Calculated properties

Crystal; Symmetry; Method; Plasma frequency [eV]; Rms Fermi velocity [×10⁵ m/s]; Resistivity times mean free path [×10⁻¹⁶ Ω m²]; Lowest plasma frequency [eV]; Highest plasma frequency [eV]; Resistivity times mean free path along best axis [×10⁻¹⁶ Ω m²]
Cr5Mo4; I4/mmm; r²SCAN; 3.82; 5.37; 18.8; 3.55; 4.30; 15.4
Al2MgZr; P4/mmm; r²SCAN; 5.00; 8.18; 17.1; 4.87; 5.26; 16.4
CeAgSb2; P4/nmm; r2SCAN+rVV10; 2.92; 3.32; 28.9; 0.87; 3.52; 20.7
Ta2NbMo2; C2/m; r²SCAN; 5.67; 5.32; 8.88; 5.52; 5.93; 8.34
Ca2GeZn5; Cmcm; r²SCAN; 3.72; 4.53; 17.2; 3.10; 4.19; 14.8
Sc3Se; Cmcm; r²SCAN; 2.28; 2.48; 24.5; 0.99; 2.97; 15.2
Ge4La2MgRh3; P-4m2; r²SCAN; 3.80; 4.26; 15.6; 2.09; 4.41; 12.0
Ge3La2Rh4Ti; P-4m2; r²SCAN; 2.82; 3.34; 21.7; 1.77; 3.23; 16.7
Ir2S6Ta9; P-62m; r²SCAN; 1.88; 2.59; 43.2; 0.85; 3.02; 18.2
ordered Hf0.25Zr0.75Fe2; R3m; r²SCAN; 3.38; 3.40; 15.9; 3.37; 3.38; 15.8
Ir2PdZn4; I4/mmm; r²SCAN; 4.48; 8.23; 21.3; 3.57; 4.87; 18.4
N5Sc4Ti; I4/mmm; r²SCAN; 3.61; 5.98; 23.1; 2.43; 4.08; 18.8
AgAlY; C2/m; r²SCAN; 3.79; 4.93; 18.3; 3.07; 4.29; 14.9
Mo2Pd3; I4/mmm; r²SCAN; 4.82; 3.69; 9.15; 4.63; 4.91; 8.72
CuY; Cmcm; r²SCAN; 3.69; 3.61; 14.3; 3.30; 3.99; 11.9
Al5IrLaNi; Imm2; r²SCAN; 4.47; 6.49; 17.3; 3.70; 5.12; 13.2
Mg5Pt6Y; P2/m; r²SCAN; 5.67; 9.35; 15.0; 4.67; 7.01; 10.2
Sr2AuZn3Ge4; P-4m2; r²SCAN; 4.10; 6.80; 22.1; 3.44; 4.39; 20.0
Ir2Ni15Sc2; R-3m; r²SCAN; 3.20; 2.22; 13.8; 2.99; 3.59; 11.0
CaCoSn2; Cmcm; r²SCAN; 3.17; 4.65; 24.4; 1.74; 4.10; 14.5
Al11Nb4Ti9; Cmmm; r²SCAN; 2.73; 3.04; 21.9; 2.25; 3.30; 15.8
Co2MoRh; Cmcm; r²SCAN; 3.02; 2.91; 17.6; 2.84; 3.25; 16.1
BiIn15; P-6m2; r²SCAN; 6.96; 10.3; 11.3; 6.80; 7.29; 10.5
BiLa4S2Se; P2/m; r2SCAN+rVV10; 2.75; 4.46; 30.1; 2.40; 3.08; 24.6